Simulation summary

At the PET-MAD-S 1.6+D3(BJ) (machine-learned potential) level, trigonal SrTiV₂O₈ (space group P-3m1) (initial space group P-3) shows a volume per atom of 14 Å³/atom.
According to r²SCAN, tetragonal SnGe₄Se₃Te₂ (space group I4mm) (ε_biax = -1% in the (110) plane) has a volume per atom of 25 Å³/atom.